dissociation of adsorbed SiF3I into adsorbed SiF2I and adsorbed F on the Si-terminated (021) surface of C49-TiSi2 (indexed with a < c < b) by harmonic transition-state theory on rev-vdW-DF2 (remark: this method missed its lab check on barriers; a pose with a barely broken bond is lower; the path may rise further; only an estimate, as no saddle converged) -> log10(k_rev/s⁻¹) at 300 °C, per site at unit coverages 4.8
F–Si pair (neutral atoms, isolated), lowest electronic state found, head-on collision, by centre-of-mass energy by scalar-relativistic LDA (remark: not checked against measurements) -> internuclear separation at closest approach for E = 1000 eV 0.3288 Å, internuclear separation at closest approach for E = 3000 eV 0.1983 Å
antiparallel bilayer of WSe2 in AbA BaB stacking, sites lettered from the bottom, anions in capitals by rev-vdW-DF2 (remark: not checked against measurements) -> interlayer shear phonon frequency with the layers treated as rigid 15.8 cm⁻¹, interlayer breathing mode of rigid layers 26.8 cm⁻¹
non-crystalline InGaZnO4 formed by cooling at 3 kelvin per picosecond, In atom (bonded to 4 O; to 5 O without the defect; 3.23 Å from the defect) at an O vacancy (charge +2; the missing O was bonded to 1 In, 1 Ga and 1 Zn; nearest metals Zn at 2.3 Å, Zn at 2.8 Å, Ga at 3.0 Å, Ga at 3.0 Å and In at 3.2 Å) by LAK on r²SCAN geometries (remark: such values missed their lab check, which had only other elements; a learned potential made the glass) -> quadrupole coupling constant C_Q of ¹¹⁵In -324 MHz
Ru (ruthenium) [P6_3/mmc], free-standing (0001) nanofilm (thickness 0.85 nm), 4 atomic layers, 300 K, current along [11-20] by RPBE on rescaled r²SCAN geometries (remark: not checked against measurements) -> Sharvin conductance per width GSh/W at a Fermi-level offset of -0.2 eV 19.8 G₀/nm, Sharvin conductance per width GSh/W at a Fermi-level offset of -0.1 eV 19.4 G₀/nm, Sharvin conductance per width GSh/W at a Fermi-level offset of +0.1 eV 19.4 G₀/nm, Sharvin conductance per width GSh/W at a Fermi-level offset of +0.2 eV 17.4 G₀/nm
gas-phase reaction MoCl4(NMe2) → MoCl4 + NMe2 by ωB97M-V//PBE0-D3(BJ) (remark: not checked against measurements; unsure, as CCSD(T) disagrees) -> bond dissociation energy at 298 K (as an enthalpy) 158.4 kJ mol⁻¹, Gibbs energy change on reaction at 298 K and 1 bar 109 kJ mol⁻¹, Gibbs energy change on reaction at 500 K and 1 bar 75 kJ mol⁻¹, Gibbs energy change on reaction at 700 K and 1 bar 41 kJ mol⁻¹
the gas-phase reaction ZnClI → ZnCl + I by a collision-limit estimate on CCSD(T)//PBE0-D3(BJ) (remark: not checked against measurements) -> upper bound on log10(k∞/s⁻¹) at 200 °C -19.0, upper bound on log10(k∞/s⁻¹) at 300 °C -12.8, upper bound on log10(k∞/s⁻¹) at 400 °C -8.5
AlN(10-10), with one F on each top Al and one H on each top N, after replacing 1.1 N per nm² by 3 F each, removal of one surface atom as AlF3(g), 0.93 nm² cell by r²SCAN+rVV10 (remark: not checked against measurements; a rebuilt layer, which a real surface needn't reach; an upper bound) -> energy of removal at the most favourable site found, using surface ligands where any are needed 1.89 eV